DFT results

We ran HSE06 on niobium at the nickel position (Nb_Ni) in wolframite-type nickel molybdate (1 of 4 replaced) (remark: not the ground state; doubtful: it includes the strain energy of another functional's geometry) and found that its substitution energy is -2.25 eV.
When Pb substituting for Ag (next to 3 Ag and 5 Te) in Ag2Te2Se [P-1] (1 in 12) is calculated with r2SCAN (remark: doubtful: it includes the strain energy of another functional's geometry), the substitution energy is -0.20 eV.
We ran mBEEF on mercury at the aluminum position (Hg_Al) in zinc-blende aluminum antimonide (1 of 27 replaced) (remark: doubtful: it includes the strain energy of another functional's geometry) and found that its substitution energy is 1.20 eV.
We ran PBEsol on arsenic at the silicon position (As_Si) in tetragonal WSi [P4/nmm, tetragonal] (1 of 16 replaced) and found that its substitution energy is 0.77 eV.
We ran r2SCAN+SOC on iodine at the tellurium position (I_Te) in tetragonal Ba5Bi2OTe [P4/mmm, tetragonal] (1 of 4 replaced) (remark: doubtful: it includes the strain energy of another functional's geometry) and found that its substitution energy is 0.63 eV.
We ran optB88-vdW on tin at the copper position (Sn_Cu) in cubic Pt7Cu [Fm-3m, cubic] (1 of 4 replaced) (remark: doubtful: it includes the strain energy of another functional's geometry) and found that its substitution energy is -0.92 eV.
When cobalt at the nickel position (Co_Ni) in tetragonal Sc3PdNi2 [P4/mmm, tetragonal] (1 of 8 replaced) is calculated with AM05 (remark: doubtful: it includes the strain energy of another functional's geometry), the substitution energy is 0.24 eV.
When copper at the palladium position (Cu_Pd) (site 1 of 3) in tetragonal Sr2Pd4ZnP3 [P-4m2, tetragonal] (1 of 16 replaced) is calculated with PBEsol, the substitution energy is 0.60 eV.
When Nb substituting for Ru in FeSi-type RuSi [P213] (1 in 16) is calculated with r2SCAN+rVV10, the substitution energy is 1.05 eV.
When palladium at the gold position (Pd_Au) in orthorhombic AuCu3 [Pmmm, orthorhombic] (1 of 8 replaced) is calculated with HSE06, the substitution energy is -0.47 eV.
We ran optB86b-vdW on silicon at the aluminum position (Si_Al) (12-fold site) in tetragonal CoAl4 [I4/mmm, tetragonal] (1 of 36 replaced) (remark: doubtful: it includes the strain energy of another functional's geometry) and found that its substitution energy is 0.40 eV.
When niobium at the titanium position (Nb_Ti) in tetragonal TiIrRhIn [I-4m2, tetragonal] (1 of 8 replaced) is calculated with HSE06, the substitution energy is 0.99 eV.
When silicon at the nitrogen position (Si_N) in tetragonal AgH4WNS4 [I-4, tetragonal] (1 of 4 replaced) is calculated with r2SCAN+D3(BJ), the substitution energy is 3.81 eV.
We ran PBEsol on boron at the carbon position (B_C) (site 4 of 6) in triclinic Sn3Si5C6Ge2 [P1, triclinic] (1 of 12 replaced) (remark: doubtful) and found that its substitution energy is -0.66 eV.
We ran PET-OMat-S (machine-learned potential) on Ag substituting for Au in HfAuIn [F-43m] (1 in 16) and found that its substitution energy is 1.30 eV.
We ran r2SCAN+SOC on aluminum at the indium position (Al_In) in tetragonal PdZnIn4 [P4/mmm, tetragonal] (1 of 16 replaced) (remark: doubtful: it includes the strain energy of another functional's geometry) and found that its substitution energy is 0.12 eV.